DFT results

- Hg2CrO5 (C2/m): r2SCAN magnetic moment per atom 0.00 μB/atom
- CrOCl (chromium(III) oxychloride) (Pmmn): r2SCAN+U+rVV10 E_exf 15.0 meV/Å^2, E_exf (no vdW term) 2.3 meV/Å^2
- BeGa2Te4 (I-4): HSE06 calculated VBM–CBM gap 1.58 eV
- Si: the Si(001) surface with 1 As, 2 Cl and 2 H added, structure b749a8: PBEsol net change in energy since the start -3.25 eV
- Zr2Br6Cl (C2/m), (001) surface plane, against: TiO2: r2SCAN+rVV10 ionization potential (semilocal DFT) 5.10 eV, electron affinity χ from a semilocal functional 4.58 eV
- LiLaO2 (P2_1/c): r2SCAN magnetic moment per atom 0.00 μB/atom
- Ag2SiSe3 (C2/m): r2SCAN+rVV10 magnetic moment per atom 0.00 μB/atom
- MgPdPt (Cmmm), (100) surface plane: r2SCAN specific surface energy 1.49 J m-2
- SrCaZnF6 (Cmcm): r2SCAN density ρ 4.03 g/cc, energy relative to competing phases 48 meV atom⁻¹, crystal binding energy relative to isolated atoms 4.82 eV per atom
- BaBr2·2H2O (P4/nmm): r2SCAN ion-clamped dielectric constant (r²SCAN) 2.99
- BaLuPt (P4/nmm): r2SCAN+rVV10 volume 29.5 A^3/atom
- NaBa4B3N6 (Im-3m): r2SCAN calculated VBM–CBM gap 2.58 eV